DFT results

r2SCAN gives interstitial H near the interface of Al2O3 on As-terminated In0.5Ga0.5As(001) (depth 1.6 Å in In₀.₅Ga₀.₅As from interface 2, bottom In₀.₅Ga₀.₅As(001) face (As-terminated) in contact with Al₂O₃, As coordination 1 at charge +1 and 1 at charge -1) (remark: one site in one model; one charge is only metastable; its depth differs with its charge; the same calculation in HSE06 missed its lab check) a transition level above valence band of In0.5Ga0.5As (+1/-1) of 0.32 eV and a transition level above valence band of In0.5Ga0.5As (0/-1) of 0.25 eV.